hieratite (K2SiF6) | an estimate of Eu²⁺'s light (r2SCAN+U ΔSCF and a learned potential's force constants) | estimated energy difference between the Eu(II) absorption and emission maxima: 0.18 eV | estimated Eu²⁺ emission bandwidth at 300 K: 164 meV
SrBrCl (space group Pnma) | an estimate of Eu²⁺'s light (r2SCAN+U ΔSCF and a learned potential's force constants) | estimated energy difference between the Eu(II) absorption and emission maxima: 0.20 eV | estimated Eu²⁺ emission bandwidth at 300 K: 173 meV
RbKS (space group Pnma) | an estimate of Eu²⁺'s light (r2SCAN+U ΔSCF and a learned potential's force constants) | estimated energy difference between the Eu(II) absorption and emission maxima: 0.28 eV | estimated Eu²⁺ emission bandwidth at 300 K: 206 meV